DFT results

- chalcopyrite ZnSiAs2 (space group #122): hybrid DFT (HSE06) unit cell dimension a 5.624 Å, lattice constant c 10.92 Å, ρ_calc 4.679 g/cm3, average nearest-neighbor distance 2.387 Å, average distance from Zn to its 4 nearest neighbors 2.464 Å [experiment: a = 5.59 Å (chalcopyrite), density = 4.7 g/cm³ (chalcopyrite)]
- Au6Ag2Zn3(100) surface (space group #12), thickness t = 9.2 Å: HSE03 electron work function 4.51 eV
- Zr2TiGeO8 (space group #3), aluminum at the germanium position (AlGe), sublattice concentration 1/4: r2SCAN+rVV10 computed largest gap near EF 2.881 eV, computed E_gap (HOMO-LUMO) 0.514 eV
- galena (PbS), (110) surface, thickness t = 12.5 Å: MACE-MPA-0 (machine-learned potential) γ_surf 0.24 J/m²
- Nb6Ta5Ti (space group #71): MACE-MPA-0 (machine-learned potential) incompressibility 160 GPa
- CsCo3O6(100) surface (space group #12), thickness t = 9.4 Å: DFT (r2SCAN) electron affinity χ 5.46 eV
- Pd2Si(311) surface (space group #225), thickness t = 11.9 Å: DFT (r2SCAN) electron work function 4.52 eV [experiment: Pd2Si (P-62m): work function = 5.1 eV]
- LaHfGe3 (space group #194), neutral helium in an interstitial position (He_i), 30-atom cell, μi = μi(pure element): PET-MAD-S 1.6 (machine-learned potential) ΔEf 2.41 eV
- Zr4NbPd3(110) surface (space group #123), thickness t = 12.0 Å: r2SCAN+D3(BJ) γ_surf 2.03 J/m²
- HfNbInC (space group P-3m1), (11-20) surface, 6.4 Å film: DFT (r2SCAN) average nearest-neighbor distance 2.342 Å, extent of the slab's atomic coordinates along the surface normal 4.901 Å, minimum distance between any two atoms 2.077 Å
- GaB4As3PSb (space group #1): optPBE-vdW computed energy gap 0.99 eV
- Pb2SnSeTe2 (space group #1), neutral lead-on-tin antisite (PbSn) (next to 1 Se and 5 Te), 24-atom cell, μi = μi(pure element): SCAN+rVV10 (remark: doubtful: it includes the strain energy of another functional's geometry) ΔEf -0.25 eV
- t-LaVO4, platinum at the vanadium position (Pt_V), 12.5% Pt doping: optB88-vdW total spin moment ms of the cell 1 Bohr magnetons, largest local magnetic moment (spin contribution) 0.427 Bohr magnetons
- Mg2Zn3Ga4(110) surface (space group #69), thickness t = 8.8 Å: hybrid DFT (HSE06) (remark: doubtful: the cells may differ in a second way, such as a distortion that only some of them made, so their differences needn't come from the stated change) electron work function 3.94 eV
- Co2NiCu2(110) surface (space group #107), thickness t = 3.5 Å: DFT (PBEsol) average nearest-neighbor distance 2.339 Å, extent of the slab's atomic coordinates along the surface normal 1.777 Å, minimum distance between any two atoms 2.222 Å
- Pd6Au5Al(001) surface (space group #71), thickness t = 6.2 Å: MACE-MPA-0 (machine-learned potential) γ_surf 1.07 J/m²